DFT results

We ran r²SCAN on Nb at the hcp Ru (21-31) twin grain boundary (substitutional at the most open Ru site, one solute per 0.93 nm²) (remark: this method missed its lab check) and found that its segregation energy from a substitutional site in bulk Ru (negative if bound) is -0.71 eV.